formula; symmetry; case; method; remark; surface energy σ [J m-2]
WMo; P4/nmm; (100) surface, 6.7 Å film; EAM (force field); -; 2.4
BaMgAu2Zn intermetallic; I-4m2; (100) surface, 6.5 Å thick film; r²SCAN+SOC; doubtful: it includes the strain energy of another functional's geometry; 0.8
ordered ZnS0.4Se0.2Te0.4; Cm; (010) surface, 6.0 Å thick film; PET-MAD-S 1.6 (machine-learned potential); -; 0.4
Ti2MoAl3; Cmmm; (100) surface, 4.1 Å film; HSE12; doubtful: it includes the strain energy of another functional's geometry; 1.8